1. an O vacancy with 2 N in place of 2 O beside it near the interface of amorphous Al2O3 on amorphous InGaZnO4, 2.4 Å into the amorphous InGaZnO4 from interface 1: HSE06 (remark: one site in one model; the glass itself may hold the carrier; involves a charge at which two N have bonded as N2 or its anion; a nearby site is lower; a lower state of another sort isn't counted; the defect moves or rebonds away from this site; includes a wider rearrangement of the stack; this method missed its lab check) trap energy E_T − E_V for the +5/+4 transition, with respect to the a-InGaZnO4 valence band 1.91 eV
2. O interstitial near the amorphous SiO2/amorphous InGaZnO4 interface, 1.2 Å into the amorphous InGaZnO4 from interface 1, bonded to 1 In + 1 O at charge +2, bonded to 2 Ga + 1 In at charge -2: HSE06 (remark: one site in one model; includes a wider rearrangement of the stack; not converged with the cell's size; this method missed its lab check) trap energy E_T − E_V for the +2/+1 transition, with respect to the a-InGaZnO4 valence band 1.11 eV, energy from the +2/+1 transition level up to the amorphous InGaZnO4 CBM 1.51 eV, trap energy E_T − E_V for the +2/+1 transition, with respect to the a-SiO2 valence band 1.49 eV, energy from the +2/+1 transition level up to the amorphous SiO2 CBM 5.98 eV